Calculated properties

LiOsO4 in C2/m | DFT-HSE06 | computed bandgap: 2.07 eV
tetragonal LiYO2 | r2SCAN+rVV10 | net magnetic moment μ: 0.00 μB/atom
B2 Cr3 Fe1 in Fdd2, orthorhombic | DFT-PBE | mass per unit volume: 7.06 g/cm3 | E_hull (compound itself excluded from the hull): 6 meV per atom | cohesion energy: 5.33 eV per atom | DOS at E_F: 0.84 per eV per atom
MnGeO3 ilmenite | r2SCAN+U+rVV10 | net magnetic moment μ: 0.00 μB/atom
NaLiCu2S2 in Pmc21 | DFT-r2SCAN | average volume per atom: 19.4 A^3/atom
Rb2TiBr4F2 in I4/mmm | DD-r2SCANH with spin-orbit coupling | offset of the lowest direct gap above the band gap computed with DD-r²SCANH: 0.04 eV
LiOsWO6 in P321 | DFT-r2SCAN | net magnetic moment μ: 0.00 μB/atom
Eu1 Ir1 Si3 in I4mm, tetragonal | DFT-r2SCAN | net magnetic moment μ: 0.00 μB/atom
Fe1 O4 Ti1 in Cmmm, orthorhombic | r2SCAN+rVV10 | maximum local magnetic moment: 2.96 μ_B | magnetization: 0.00 T | energy of the lowest non-ferromagnetic order relative to the ferromagnetic state: -168.3 meV per magnetic atom
Al1 As2 In1 in R3m, rhombohedral | DFT-r2SCAN | net magnetic moment μ: 0.00 μB/atom
Ba3 Fe4 O9 in Cm, monoclinic | r2SCAN+U | computed smallest valence-to-conduction band separation at the same k-point: 3.25 eV
F1 Li1 Ra1 S1 in P4/nmm, tetragonal, gap: HSE06 | the Bethe-Salpeter equation (on r2SCAN's bands) | BSE binding energy of the lowest singlet exciton: 0.628 eV | energy offset ΔE of the lowest optically bright exciton from the lowest singlet state: 176 meV | total oscillator strength of the lowest bright exciton: 1.41 per nm³ | polarization-maximized oscillator strength of the lowest bright excitonic transition: 2.1 per nm³ | exciton singlet–triplet splitting: 133.0 meV